DFT results

We ran r2SCAN on In5P2AsBi2 (space group Cm) (on the lattice of In5P2AsSb2) and found that its average nearest-neighbour interatomic distance is 2.617 Å and its mean distance between the bismuth site and the 4 closest atoms is 2.843 Å.

When ScInSi2O7 (space group C2) (+2% biaxial strain in the (001) plane, other dimensions held) is calculated with PBEsol, the average nearest-neighbour interatomic distance is 1.736 Å, the minimum distance from Sc to its nearest neighbors is 2.118 Å and the d_max from Sc to its first coordination shell is 2.211 Å.

We ran PBEsol on the nickel palladium germanide Ni3PdGe4 (space group Pm) (+1.5% shear strain between [001] and [010]) and found that its average nearest-neighbour interatomic distance is 2.362 Å, its minimum distance from Ge to its nearest neighbors is 2.300 Å and its d_max from Ge to its first coordination shell is 2.831 Å.

When 15R-ZnS (-3% biaxial strain in the (0001) plane, other dimensions held) is calculated with PBE, the average nearest-neighbour interatomic distance is 2.308 Å, the minimum distance from Zn to its nearest neighbors is 2.308 Å and the d_max from Zn to its first coordination shell is 2.324 Å.

We ran PBE on a sheet of Sn2PtS5Se and found that its average nearest-neighbour interatomic distance is 2.457 Å, its separation of the outermost nuclei along the surface normal is 2.950 Å, its length of lattice vector a is 6.373 Å, its cell parameter along the b axis is 11.02 Å and its mean distance between the platinum site and the 6 closest atoms is 2.423 Å.

We ran PBEsol on Mg3PAs (space group Pmm2) (+3% biaxial strain in the (010) plane, other dimensions held) and found that its average nearest-neighbour interatomic distance is 2.652 Å, its minimum distance from As to its nearest neighbors is 2.665 Å and its d_max from As to its first coordination shell is 2.749 Å.

When ordered TiS1.5Se0.5 (space group P-3m1) (on the lattice of Hf2S3Se) is calculated with PBE+D3(BJ), the average nearest-neighbour interatomic distance is 2.490 Å and the mean distance between the titanium site and the 6 closest atoms is 2.505 Å.

We ran PBEsol on PbSrTi2O6 (space group P4mm) (on the lattice of BaSrTi2O6) and found that its average nearest-neighbour interatomic distance is 2.056 Å and its mean distance between the lead site and the 12 closest atoms is 2.814 Å.